Computed values

DFT (r2SCAN) run on a-InGaZnO4 (cooling rate 270 K/ps), In atom (bonded to 6 O; 3.76 Å from the defect) at interstitial H (charge -1; as H on metal; nearest metals Zn at 1.7 Å, In at 1.8 Å, Ga at 3.0 Å, Zn at 3.0 Å and Ga at 3.5 Å) (remark: not checked against measurements; a learned potential made the glass; usually not the lowest form at this charge; without the cell's charged background, about 0.2 eV higher per unit of positive charge; with the core hole its sign may differ) finished: initial-state In 1s binding-energy shift (relative to its element's mean in the defect-free film) = -0.33 eV, initial-state In 1s binding-energy shift (relative to the same atom without the defect) = -0.07 eV
PBE0-D3(BJ)//ωB97X-D3(BJ) run on dissociative (e,2e) ionization of gas-phase P(CF3) to CF3⁺ and neutral P (remark: not checked against measurements) finished: thermochemical threshold energy at 0 K = 11.69 eV
DFT (r2SCAN) run on amorphous In-Ga-Zn oxide (In:Ga:Zn = 2:1:2), Zn atom (bonded to 4 O; 3.46 Å from the defect) at interstitial H (charge -1; as H on metal; nearest metals In at 1.9 Å, In at 2.0 Å, Zn at 3.1 Å, Zn at 3.2 Å and In at 3.3 Å) (remark: such values missed their lab check; a learned potential made the glass; the structure isn't a minimum in HSE06; usually not the lowest form at this charge) finished: quadrupole coupling C_Q of ⁶⁷Zn = -23.9 MHz, field-gradient asymmetry η = 0.38
DFT-PBEsol run on monoclinic hafnium oxide in P2_1/c, No. 14, interstitial vanadium atom, most stable configuration on the diffusion path (remark: a rival form or path lies close; not checked against measurements) finished: relaxation volume (charge +2, Fermi level at the valence band top) = 5.9 Å³, relaxation volume (charge +2, Fermi level at the conduction band bottom) = 8.9 Å³
optB88-vdW//rev-vdW-DF2 run on Co/Si-terminated CoSi2(110) with adsorbed SiF (remark: the same calculation in rev-vdW-DF2 missed its lab check) finished: formation energy (against HF(g), SiH4(g) and H2(g)) = -1.84 eV
r2SCAN on r2SCAN+rVV10 geometries run on AlN(0001) with 75% F coverage relative to the top-layer Al sites, Cl atom (in Cl3Si; bonded to Si; Cl-Si 2.04 Å) of reacted SiCl4 (split into Cl3Si (on F) and Cl (on Al)), adsorbate coverage of 1.00 per nm² (remark: the slab has an unscreened polarization field; other products may be lower) finished: Bader charge of Cl (ground state) = -0.71 e, Bader charge of Cl (with the core hole, counting its charge) = 0.01 e, adsorbate's gain of Bader electrons with the core hole (which overstates the charge transfer) = 0.13
r2SCAN with HSE06 band edges run on AlAs (aluminum arsenide), point defect Pd_i (remark: a lower state may be missing; such peaks were too low in GaN) finished: emission peak if radiative (electron capture at charge +1) = 1.43 eV
DFT (r2SCAN) run on additional H atom in a-Ti35Al15N50, one simulation box, in the deepest energy well, surrounded by Ti at 1.86, 1.89, 1.89 and 1.94 Å (remark: a learned potential made the glass) finished: Bader charge of H = -0.83 e, rough partial volume of H = 1.6 Å³, change in the cell's magnetic moment on adding H = -0.30 μB, largest displacement of a host atom (one of N) = 0.09 Å